Computed values

compound	symmetry	method	binding energy of the lowest singlet exciton by the Bethe-Salpeter equation [eV]	height of the lowest singlet exciton above the lowest triplet [meV]	separation of the lowest singlet from the first that isn't dark [meV]
KAuS	C2/m, monoclinic	the Bethe-Salpeter equation (on r2SCAN's bands)	0.715	42.4	715